Simulation summary

- Hf2CSb [R-3m], (11-20) surface, 8.5 Å film: SOGGA electronic DOS in a window of about ±0.2 eV centered on the Fermi energy 0.514 states/eV per atom